Simulation summary

Crystal  Functional  Result
olivine-type Mg2GeSe4  MS2  volume 24 Å³/atom
ordered scheelite-type Mo2FeBi3O12  r2SCAN+U  lattice constant a 16.950 Å; lattice constant b 11.656 Å; lattice constant c 5.283 Å; cell angle β 107.41 degrees